| compound | symmetry | case | theory | remark | number of unpaired spins in charge state +1 | number of unpaired spins in charge state 0 |
|---|---|---|---|---|---|---|
| Na2PdO2 | Immm | Cl on O's site | r2SCAN with HSE06 band edges | further charges may be stable | 0.00 | 1 |